r²SCAN predicts that the (112̄0) surface of Al₂NP (No. 156) (film thickness 7.0 Å) has a calculated band gap of 1.96 eV.

HSE gives ordered Nb₀.₅Ta₀.₅VSe₄ (No. 2) a calculated band gap of 0.00 eV.